Simulation summary

According to PBEsol, AlAs8Ga4In3 (space group Pm, no. 6) (-1% biaxial strain in the (010) plane) has a volume of 24.4 Å³ per atom.

According to rev-vdW-DF2, S10V4Zr (space group P-3m1, no. 164) (-3% biaxial strain in the (0001) plane) has a volume of 17.1 Å³ per atom.

According to r2SCAN, N3Ti2Y (space group I4/mmm, no. 139) has a volume of 11.3 Å³ per atom.

At the PBEsol level, GeHg2PSb3Sn (space group P1, no. 1) shows a volume of 30.1 Å³ per atom.